[PBEsol] HfO2: monoclinic HfO2 with 1 O and 3 H added, in charge state −1, structure 1401f5: energy from the start = -1.83 eV
[r2SCAN] La2Ru2Al (space group C2/c), (11-1) surface: surface energy = 0.99 J/m²